First-principles data

We ran PBE0-1/3 on Mg2NiO3 [#71] (-1.5% [100] uniaxial strain, lateral dimensions fixed) and found that its highest zone-centre vibration of the computed cell is 605.3 cm⁻¹, its largest spin moment on one atom is 1.754 μB, its energy relative to the unstrained cell is 2.429 meV/atom and its uniaxial stress, positive in tension is -5.789 GPa.